TaVMoWO₁₁ in R3m | HSE06 (remark: doubtful: it includes the strain energy of another functional's geometry) | energy of mixing ΔE_mix (reference states: TaVMo₂O₁₁ and TaVW₂O₁₁, both in space group R3m) -0.567 meV/atom